| formula | symmetry | method | result |
|---|---|---|---|
| Sc-Co-Ga compound ScCoGa5 | #123 | r2SCAN | mass density 6.81 g/cm³; cohesive energy (E_coh) 3.71 eV atom⁻¹; density of states at the Fermi energy 0.288 per eV per atom |
| Nd6ThSe8 | Fm-3m | r2SCAN | enthalpy of formation -2.09 eV atom⁻¹ |